* Ti$_{3}$MnPd$_{4}$(110) slab (P4/mmm), 4.4 Å film: r²SCAN (remark: doubtful) density of states within about 0.2 eV of the Fermi level 0.732 states/eV per atom, spin polarisation near the Fermi level -26.78 %, largest spin moment on one atom 3.254 μB
* Ta$_{8}$Pt(100) slab (I4/mmm), 14.4 Å film: GGA-PBEsol density of states within about 0.2 eV of the Fermi level 0.920 states/eV per atom
* BaCo2Si2, (101) film, about 11 Å thick (on the ordered crystal's own axes): GGA-PBEsol density of states within about 0.2 eV of the Fermi level 0.518 states/eV per atom
* TiAu2Al (P4/mmm): r2SCAN+rVV10 density of states within about 0.2 eV of the Fermi level 0.465 states/eV per atom, mean Fermi velocity 6.096 10⁵ m/s, spin polarisation near the Fermi level 20.32 %, largest spin moment on one atom 0.894 μB